DFT results

MACE-MPA-0 (machine-learned potential) gives a neutral O vacancy (site 2 of 3) in Ba3Zr2O7 (I4/mmm) (24-atom cell, from the pure elements) a formation energy of 5.95 eV.